Calculated properties

At the r2SCAN meta-GGA level, Hf2Ti3Cu2 (R3m) shows a ⟨V_Bader⟩(Hf) of 17.6 Å³, a ⟨V_Bader⟩(Ti) of 14.9 Å³ and a ⟨V_Bader⟩(Cu) of 19.3 Å³.
At the r2SCAN meta-GGA level, MgFeRhIr (F-43m) shows a ⟨V_Bader⟩(Mg) of 4.7 Å³, a ⟨V_Bader⟩(Fe) of 10.4 Å³, a ⟨V_Bader⟩(Rh) of 18.5 Å³ and a ⟨V_Bader⟩(Ir) of 22.0 Å³.
At the r2SCAN meta-GGA level, Rh2IrSe6 (C2/m) shows a ⟨V_Bader⟩(Rh) of 15.7 Å³, a ⟨V_Bader⟩(Ir) of 17.6 Å³ and a ⟨V_Bader⟩(Se) of 20.8 Å³.
At the r2SCAN meta-GGA level, MnRh2Ir (P4/mmm) shows a ⟨V_Bader⟩(Mn) of 9.4 Å³, a ⟨V_Bader⟩(Rh) of 14.4 Å³ and a ⟨V_Bader⟩(Ir) of 16.7 Å³.
According to r2SCAN meta-GGA, VFe4Ga3 (Fmmm) has a ⟨V_Bader⟩(V) of 10.2 Å³, a ⟨V_Bader⟩(Fe) of 12.5 Å³ and a ⟨V_Bader⟩(Ga) of 13.2 Å³.
According to r²SCAN+rVV10, KLaI4 (P2/m) has a ⟨V_Bader⟩(K) of 22.6 Å³, a ⟨V_Bader⟩(La) of 23.4 Å³ and a ⟨V_Bader⟩(I) of 56.0 Å³.
According to r²SCAN+U, KLiMn2Si4O12 (C2/m) has a ⟨V_Bader⟩(K) of 20.4 Å³, a ⟨V_Bader⟩(Li) of 3.0 Å³, a ⟨V_Bader⟩(Mn) of 8.0 Å³, a ⟨V_Bader⟩(Si) of 2.8 Å³ and a ⟨V_Bader⟩(O) of 15.5 Å³.
At the r2SCAN meta-GGA level, Hf4Ni2Al5 (P2/m) shows a ⟨V_Bader⟩(Hf) of 15.4 Å³, a ⟨V_Bader⟩(Ni) of 17.9 Å³ and a ⟨V_Bader⟩(Al) of 18.5 Å³.
At the r2SCAN meta-GGA level, LaPd6Si6 (Ibam) shows a ⟨V_Bader⟩(La) of 20.5 Å³, a ⟨V_Bader⟩(Pd) of 17.5 Å³ and a ⟨V_Bader⟩(Si) of 13.0 Å³.
At the r2SCAN meta-GGA level, Ra2InRuO6 (Fm-3m) shows a ⟨V_Bader⟩(Ra) of 23.8 Å³, a ⟨V_Bader⟩(In) of 11.2 Å³, a ⟨V_Bader⟩(Ru) of 9.8 Å³ and a ⟨V_Bader⟩(O) of 12.5 Å³.
According to r2SCAN meta-GGA, SrSO4 (P21/c) has a ⟨V_Bader⟩(Sr) of 16.4 Å³, a ⟨V_Bader⟩(S) of 3.4 Å³ and a ⟨V_Bader⟩(O) of 15.0 Å³.
At the r²SCAN+rVV10 level, Fr2CrS2 (Ibam) shows a ⟨V_Bader⟩(Fr) of 42.3 Å³, a ⟨V_Bader⟩(Cr) of 13.2 Å³ and a ⟨V_Bader⟩(S) of 34.3 Å³.
According to r²SCAN+rVV10, Lu4Po3S4 (C2/m) has a ⟨V_Bader⟩(Lu) of 14.7 Å³, a ⟨V_Bader⟩(Po) of 41.6 Å³ and a ⟨V_Bader⟩(S) of 27.1 Å³.
According to r2SCAN meta-GGA, CaLa2Sc (R-3m) has a ⟨V_Bader⟩(Ca) of 23.6 Å³, a ⟨V_Bader⟩(La) of 44.6 Å³ and a ⟨V_Bader⟩(Sc) of 28.1 Å³.
At the r2SCAN meta-GGA level, PdCu4Au5 (P4/mmm) shows a ⟨V_Bader⟩(Pd) of 15.2 Å³, a ⟨V_Bader⟩(Cu) of 10.9 Å³ and a ⟨V_Bader⟩(Au) of 18.0 Å³.
At the r²SCAN+rVV10 level, C6H5NO2S3 (P21/c) shows a ⟨V_Bader⟩(C) of 8.3 Å³, a ⟨V_Bader⟩(H) of 6.4 Å³, a ⟨V_Bader⟩(O) of 18.1 Å³, a ⟨V_Bader⟩(N) of 10.7 Å³ and a ⟨V_Bader⟩(S) of 24.0 Å³.